Task: estimate the ωB97X-D3(BJ) result for RuHCl(CO)3 + H2 → RuH2(CO)3 + HCl (gas-phase protonolysis).
Answer: new Ru–H bond length in the first product 1.54 Å, Mayer bond order of the first product's new ruthenium–hydrogen bond 0.90, Hirshfeld partial charge on the Ru atom of the first product 0.21 e, length of the newly formed H–Cl bond in the second product 1.28 Å and second-product Mayer bond order for the newly created H–Cl bond 0.99